Q: What does r²SCAN give for TiIr5 [Cmmm]?
A: The interband ε2 averaged over 800–2500 nm is 66.

Task: estimate the r²SCAN result for Rh4Pt4Sn [No. 139].
Answer: interband ε2 averaged over 800–2500 nm 61

Q: What does r²SCAN give for IrCuZn [No. 12]?
A: The interband ε2 averaged over 800–2500 nm is 49.

Q: What does r²SCAN give for SrRu2GeN [No. 63]?
A: The interband ε2 averaged over 800–2500 nm is 28.